Simulation summary

crystal & space group & case & functional & remark & result \\
\hline
wurtzite-phase ZnO(0001), hydroxylated at 5.6 bridging OH per nm², with a subsequently adsorbed load of 3.7 HCl per nm² & - & reaction HCl(g) → HCl(surface, split or whole), 1.08 nm² cell & rev-vdW-DF2//r2SCAN+rVV10 & not checked against measurements; a rebuilt layer, which a real surface needn't reach; the polar slab has an unscreened field & average reaction energy from zero to this coverage -2.03 eV; mean energy of reaction for raising the coverage from 1.9 per nm² to this value -1.86 eV \\
Ni-site Mo at the [1$\bar{1}$0] symmetric tilt Σ3 (111) grain boundary in CsCl-type NiAl & - & one solute atom per 0.57 nm² & r²SCAN & not checked against measurements & ΔW$_{sep}$ per solute atom (Rice-Wang), solute at the most stable site of either fracture surface, negative for embrittlement -0.08 eV; change in ideal work of separation per area, solute in its most stable free-surface site on either side -0.02 J/m2; segregation energy at the free surface for the solute in its preferred site on either fracture surface, zero at a substitutional site in bulk NiAl (negative = segregates) -0.47 eV \\
Si–C bond cleavage in the SiC or SiCO cluster model Si(OH)F$_{2}$-CH$_{2}$SiH$_{3}$ by HF$_{2}$⁻ in aqueous solution & - & 3 further explicit waters, etchant at 1 mol/L, associative path & ωB97M-V/SMD//B3LYP-D4 & this method missed its lab check; the change with temperature is unreliable; B3LYP-D4 and ωB97M-V disagree, so the saddle may be misplaced & Gibbs energy of activation at 80 °C taken as the largest increase from the reactants or any preceding minimum 117.5 kJ/mol; log10 of the pseudo-first-order Eyring rate constant per bond in s⁻¹ at 80 °C and 1 mol/L etchant -4.5 \\
an isolated pair of neutral Mn and Nb atoms & - & lowest electronic state found, relative to the separate atoms & scalar-relativistic CCSD(T) & not checked against measurements; less sure, as one determinant describes the pair poorly & E$_{int}$ at R = 1.1 Å 53.54 eV; E$_{int}$ at R = 1.2 Å 29.53 eV; E$_{int}$ at R = 1.3 Å 15.16 eV; E$_{int}$ at R = 1.4 Å 6.762 eV; E$_{int}$ at R = 1.5 Å 2.263 eV; E$_{int}$ at R = 1.6 Å 0.260 eV \\
gaseous ZrF4(PMe3)⁻ & - & doublet, anion of: tetrafluoro(trimethylphosphine)zirconium & ωB97X-D3(BJ) & the ion is at best metastable & ZPE 3.301 eV \\
a Ga vacancy with added H near the interface of amorphous HfO2 on amorphous InGa3Zn2O8 & - & 3.0 Å into the amorphous InGa3Zn2O8 from interface 1 & HISS & one site in one model; includes a wider rearrangement of the stack; the passivant doesn't stay bonded at the defect; its depth differs with its charge; not checked against measurements & reaction energy of passivation with H$_{2}$ as the atomic reservoir, E$_{F}$ at midgap of amorphous InGa$_{3}$Zn$_{2}$O$_{8}$ (negative if exothermic) -2.37 eV \\
(101)-oriented α-cristobalite SiO$_{2}$ with a single-silanol surface concentration of 4.9 × 10¹⁴ cm⁻² & - & N atom (in C6H19AlN3; bonded to H, 2 C and Al; donating an H bond to O) of reacted Al(NMe2)3 (turned into C6H19AlN3 (with H from the slab, on O)), coverage 0.61 per nm² & HSE06 ΔSCF on r2SCAN+rVV10 geometries & not checked against measurements; other products may be lower & E$_{b}$(N 1s) − E$_{b}$(1s of N bonded to 2 C and Al in gaseous Al(NMe2)3) 3.00 eV \\
a-GaZnO (Ga:Zn = 1:2) & - & Ga atom (neighbours O at 1.85, 1.86 and 1.93 Å; H at 1.54 Å; nearest metal Zn at 3.15 Å; 1.54 Å from the defect) at an O vacancy holding one H (charge +1; as H on metal; the missing O was bonded to 2 Ga and 2 Zn; nearest metals Ga at 1.7 Å, Zn at 2.5 Å, Zn at 2.7 Å, Zn at 3.4 Å and Ga at 3.6 Å) & r²SCAN & not checked against measurements; a learned potential made the glass; includes a lasting rearrangement of the glass; without the cell's charged background, about 0.2 eV higher per unit of positive charge; with the core hole its sign may differ & initial-state gallium 1s core-electron binding energy minus its mean value in the film without defects 0.21 eV; initial-state ΔBE(Ga 1s) vs. the same atom without the defect -0.37 eV \\
amorphous mixed oxide of indium, gallium and zinc in the atomic proportions 3:1:2 & - & mean spectrum of 8 random O atoms, defect-free, quenched sample 1, 1 eV broadening, energy scale calibrated to ZnO's measured peak & r2SCAN with a full core hole & such values missed their lab check; a learned potential made the glass & O K-edge absorption onset at a cross section of 0.25 Mb 531.58 eV; O K-edge absorption centroid position in the 528–548 eV window 538.38 eV; location of the 1st of 2 maxima in the O K-edge absorption cross-section 533.5 eV; O K-edge absorption peak energy (2nd of 2 peaks) 536.9 eV \\
interstitial Cl in amorphous In-Ga-Zn oxide (In:Ga:Zn = 2:1:2) & - & at a site where it rests at charge -1 as a chloride ion, with Cl bonded to Zn at 2.62 Å, In at 2.62 Å, Zn at 2.83 Å, Zn at 2.83 Å, Fermi level at the conduction band minimum, against ½Cl2 & HSE06 (relaxed in HSE06) & a learned potential made the glass; not checked against measurements; one site in one model & defect formation energy, q = -1 -0.08 eV \\
bare Mo(110) & - & F atom (bonded to 3 Mo of the surface; one of 3 alike) of the adsorbed product of the step WF4* → WF3* + F* (earlier: WF6 dissociates at its bond to F, then the fragment gives F to the face), coverage 0.89 per nm² & r2SCAN ΔSCF on r2SCAN+rVV10 geometries & not checked against measurements; the product may have lower forms & F 1s binding energy shift relative to F bonded to W in gas-phase WF$_{6}$ (work function of the adsorbate-free surface added) -4.17 eV; F 1s BE shift, initial-state part (adsorbate-free surface WF added, reference: F bonded to W in gas-phase WF$_{6}$) -0.93 eV; F 1s core-level shift minus its initial-state part, both relative to F bonded to W in gas-phase WF$_{6}$ and with the adsorbate-free surface work function added -3.24 eV \\
cubic cobalt disilicide (CoSi$_{2}$) & Fm$\bar{3}$m & freestanding (110) thin film (t = 1.13 nm), 6 atomic layers, with 5 F atoms/nm² adsorbed in an ordered layer on the top face, 300 K, current along [001] & PBEsol on rescaled r2SCAN geometries & not checked against measurements & ballistic conductance per unit width at E − E$_{F}$ = -0.2 eV 5.40 G₀/nm; ballistic conductance per unit width at E − E$_{F}$ = -0.1 eV 5.11 G₀/nm; ballistic conductance per unit width at E − E$_{F}$ = +0.1 eV 5.86 G₀/nm; ballistic conductance per unit width at E − E$_{F}$ = +0.2 eV 5.48 G₀/nm \\
gas-phase dissociative electron attachment e⁻ + GeCl3(OiPr) → GeCl2(OiPr) + Cl⁻ & - & - & PBE0-D3(BJ)//ωB97X-D3(BJ) & not checked against measurements & E$_{th}$ (thermochemical, 0 K) 0.28 eV \\
gas-phase dissociative ionization e⁻ + PhEt → CH2Ph⁺ + CH3 + 2 e⁻ & - & parent molecule: ethylbenzene & ωB97M-V//ωB97X-D3(BJ) & - & E$_{th}$ (thermochemical, 0 K) 10.49 eV \\
InGaZnO$_{4}$ (amorphous, low density, 5.24 g/cm³) & - & O atom (bonded to 1 Ga and 2 Zn; 3.83 Å from the defect) at an O vacancy holding one H (charge +1; as H on metal; the missing O was bonded to 2 In, 1 Ga and 1 Zn; nearest metals Ga at 1.8 Å, Zn at 2.0 Å, In at 2.5 Å, In at 3.1 Å and In at 3.7 Å) & LAK on r2SCAN geometries & such values missed their lab check; a learned potential made the glass & NQCC C_Q for ¹⁷O 4.44 MHz \\
gas-phase dissociative ionization e⁻ + MoCl4(OtBu) → MoCl4 + OtBu⁺ (rearranged) + 2 e⁻ & - & - & PBE0-D3(BJ)//ωB97X-D3(BJ) & not checked against measurements & E$_{th}$ (thermochemical, 0 K) 8.31 eV \\
zinc-blende aluminum arsenide & F$\bar{4}$3m & substitutional Be on the Al site (BeAl) & r2SCAN with HSE06 band edges + a hydrogenic model with r2SCAN's band mass & this method missed its lab check & acceptor level (0/−) above E$_{v}$ 0.10 eV; acceptor level (0/−) below E$_{c}$ 1.99 eV \\
a-InZnO (In:Zn = 1:3) & - & In atom (bonded to 5 O; 3.67 Å from the defect) at an O vacancy (charge +2; the missing O was bonded to 3 In and 1 Zn; nearest metals In at 2.0 Å, In at 2.2 Å, In at 2.6 Å, Zn at 2.8 Å and Zn at 2.9 Å) & r²SCAN & not checked against measurements; a learned potential made the glass; includes a lasting rearrangement of the glass; without the cell's charged background, about 0.2 eV higher per unit of positive charge; with the core hole its sign may differ & initial-state indium 1s core-electron binding energy minus its mean value in the film without defects 0.30 eV; initial-state ΔBE(In 1s) vs. the same atom without the defect -0.01 eV \\
wurtzite-type ZnO containing 8.33 at.% substitutional selenium on an anion basis & - & stress-free, Zn48O44Se4 cell, single domain & LDA & not checked against measurements & elastic modulus C11 202 GPa; elastic modulus C12 123 GPa; elastic modulus C13 112 GPa; elastic modulus C33 229 GPa; elastic modulus C44 36 GPa \\
gas-phase DEA channel C$_{3}$F$_{3}$ + e⁻ → CF$_{2}$⁻ + C$_{2}$F & - & parent molecule: trifluoropropargyl radical & PBE0-D3(BJ)//ωB97X-D3(BJ) & not checked against measurements & E$_{th}$ (thermochemical, 0 K) 4.13 eV \\
zinc-blende gallium arsenide & - & As interstitial (As$_\text{i}$), charge 0, spin 1/2, about Cs symmetry, nucleus: Ga with 4 As at 2.35 to 2.50 Å, 2.35 Å from the atom with the most spin & HSE & - & net spin within the atom's Voronoi cell 0.012 electrons; net s-electron spin within the atom's projector augmented-wave sphere -0.003 electrons; p-projected spin magnetization within the atom's PAW sphere -0.007 electrons; d-orbital spin population in the atom's PAW sphere 0.011 electrons \\
monoclinic hafnium oxide & P2$_{1}$/c & Ti interstitial (Ti$_\text{i}$), charge -1, spin 1/2, about C1 symmetry, nucleus: O with 4 Hf at 2.10 to 2.25 Å, 3.24 Å from the atom with the most spin & HSE & - & a$_{iso}$(¹⁷O) -16.4 MHz; anisotropic ¹⁷O hyperfine coupling constant b (A∥ = a + 2b) -3.58 MHz; ¹⁷O quadrupole coupling constant -0.97 MHz; EFG asymmetry parameter η 0.12; net spin within the atom's Voronoi cell 0.051 electrons; net s-electron spin within the atom's projector augmented-wave sphere 0.002 electrons \\
amorphous-phase Zr$_{2}$Al$_{2}$O$_{7}$ & - & reaction Al-O + NH3 → Al-NH2 + H-O of one molecule with one Al-O bond, at one 1.79 Å bond picked for a low product, with the attacked Al bonded to 4 O, and the leaving O to 2 Al and 1 Zr at angles of 112° and 135° to the bond & r2SCAN+rVV10 & a learned potential made the glass; other bonds change too & zero-point energy correction to the pre-reaction complex energy (relative to the free gas and the empty glass) 0.20 eV \\
A-lanthanum oxide & - & H-H pair (H$_\text{i}$–H$_\text{i}$), charge -1, spin 1/2, about C2 symmetry, nucleus: La with 7 O at 2.35 to 2.87 Å and 1 H at 2.66 Å, 4.78 Å from the atom with the most spin, mean of 2 alike & r2SCAN on HSE06 geometries & this charge is never the stable one & net spin within the atom's Voronoi cell 0.004 electrons \\